Simulation summary

- the gas-phase ion-pair formation e⁻ + RhCp(N2) → Rh(N2)⁺ + Cp⁻ + e⁻: r2SCAN-D4//ωB97X-D3(BJ) (remark: not checked against measurements; a ground state's spin is unsure) thermochemical threshold energy at 0 K 9.18 eV
- the gas-phase dissociative ionization e⁻ + SnF2(NH2) → SnF(NH2) + F⁺ + 2 e⁻: r2SCAN-D4//ωB97X-D3(BJ) (remark: not checked against measurements) thermochemical threshold energy at 0 K 20.67 eV
- the gas-phase dissociative ionization e⁻ + CuH2 → CuH + H⁺ + 2 e⁻: PBE0-D3(BJ)//ωB97X-D3(BJ) (remark: not checked against measurements) thermochemical threshold energy at 0 K 14.96 eV
- the gas-phase dissociative electron attachment e⁻ + IrHF3 → IrHF2⁻ + F: PBE0-D3(BJ)//ωB97X-D3(BJ) (remark: not checked against measurements) thermochemical threshold energy at 0 K 0.49 eV
- the gas-phase dissociative electron attachment e⁻ + InMe(NMe2)2 → In(NMe2)2 + CH3⁻: PBE0-D3(BJ)//ωB97X-D3(BJ) (remark: not checked against measurements) thermochemical threshold energy at 0 K 2.60 eV
- gas-phase ion-pair formation e⁻ + ZrCl(NMe2) → ZrCl⁺ + NMe2⁻ + e⁻: CCSD(T)//ωB97X-D3(BJ) (remark: not checked against measurements; a ground state's spin is unsure) thermochemical threshold energy at 0 K 10.19 eV
- gas-phase electron-impact dissociative ionization e + NiOI → NiO⁺ + I + 2e: r2SCAN-D4//ωB97X-D3(BJ) (remark: not checked against measurements) thermochemical threshold energy at 0 K 11.84 eV
- dissociative electron ionisation of an isolated AlCl₂(NH₃) molecule into AlCl₂⁺, neutral NH₃ and 2 outgoing electrons: ωB97M-V//ωB97X-D3(BJ) (remark: not checked against measurements) thermochemical threshold energy at 0 K 8.85 eV
- the gas-phase dissociative electron attachment e⁻ + CoH2Cl → CoH2 + Cl⁻: CCSD(T)//ωB97X-D3(BJ) (remark: not checked against measurements; some of this molecule's thresholds have a large triples correction; a ground state's spin is unsure; a species has a lower, rearranged form) thermochemical threshold energy at 0 K -0.91 eV
- the gas-phase dissociative ionization e⁻ + RuCpCl(CO) → RuCl(CO)⁺ + Cp + 2 e⁻: ωB97M-V//ωB97X-D3(BJ) (remark: not checked against measurements) thermochemical threshold energy at 0 K 12.48 eV
- electron-induced heterolytic cleavage GeHI₃ → GeHI₂⁺ + I⁻ in the gas phase: ωB97M-V//ωB97X-D3(BJ) (remark: not checked against measurements) thermochemical threshold energy at 0 K 7.13 eV
- gas-phase dissociative ionization e⁻ + FeCpMe(CO) → FeCpMe + CO⁺ + 2 e⁻: B2GP-PLYP-D3(BJ)//ωB97X-D3(BJ) (remark: not checked against measurements; a structure keeps a stray imaginary mode) thermochemical threshold energy at 0 K 14.92 eV
- gas-phase dissociative ionization e⁻ + BMe2Br → BMe2 + Br⁺ + 2 e⁻: r2SCAN-D4//ωB97X-D3(BJ) (remark: not checked against measurements) thermochemical threshold energy at 0 K 16.28 eV
- dissociative electron attachment to gas-phase InClI₂ yielding I⁻ and InClI: CCSD(T)//ωB97X-D3(BJ) (remark: not checked against measurements) thermochemical threshold energy at 0 K -0.38 eV
- the gas-phase ion-pair formation e⁻ + SO2F → SO2⁺ + F⁻ + e⁻: ωB97M-V//ωB97X-D3(BJ) (remark: not checked against measurements) thermochemical threshold energy at 0 K 10.81 eV
- dipolar dissociation (DD) channel e⁻ + BH₂(NH₂) → [NH₂]⁻ + [BH₂]⁺ + e⁻ (gas phase): B2GP-PLYP-D3(BJ)//ωB97X-D3(BJ) (remark: not checked against measurements) thermochemical threshold energy at 0 K 13.53 eV
- gas-phase dissociative electron attachment e⁻ + MoCl4(NCMe) → MoCl3(NCMe) + Cl⁻, NCMe: acetonitrile: ωB97M-V//ωB97X-D3(BJ) (remark: not checked against measurements) thermochemical threshold energy at 0 K -0.23 eV
- the gas-phase ion-pair formation e⁻ + Si(SiH3)F3 → SiF3⁻ + SiH3⁺ + e⁻: B2GP-PLYP-D3(BJ)//ωB97X-D3(BJ) (remark: not checked against measurements) thermochemical threshold energy at 0 K 9.20 eV
- gas-phase dissociative ionization e⁻ + MoCpMe(CO) → MoCpMe⁺ + CO + 2 e⁻: r2SCAN-D4//ωB97X-D3(BJ) (remark: not checked against measurements; a ground state's spin is unsure) thermochemical threshold energy at 0 K 8.00 eV
- the gas-phase dissociative ionization e⁻ + SnCp → Sn + Cp⁺ + 2 e⁻: PBE0-D3(BJ)//ωB97X-D3(BJ) (remark: not checked against measurements; an atom's spin-orbit lowering may be too small) thermochemical threshold energy at 0 K 10.64 eV
- electron-induced heterolytic cleavage SeOBr → SeBr⁺ + O⁻ in the gas phase: CCSD(T)//ωB97X-D3(BJ) (remark: not checked against measurements) thermochemical threshold energy at 0 K 11.55 eV
- dissociative electron attachment to gas-phase Si₂HCl₅ yielding Cl⁻ and SiHCl₂SiCl₂, parent molecule: pentachlorodisilane: PBE0-D3(BJ)//ωB97X-D3(BJ) (remark: not checked against measurements) thermochemical threshold energy at 0 K 0.96 eV
- dissociative electron attachment to gas-phase SiH₃F yielding SiH₃⁻ + F: ωB97M-V//ωB97X-D3(BJ) (remark: not checked against measurements) thermochemical threshold energy at 0 K 5.00 eV
- the gas-phase ion-pair formation e⁻ + PHMe2 → PMe2⁺ + H⁻ + e⁻: B2GP-PLYP-D3(BJ)//ωB97X-D3(BJ) (remark: not checked against measurements) thermochemical threshold energy at 0 K 10.69 eV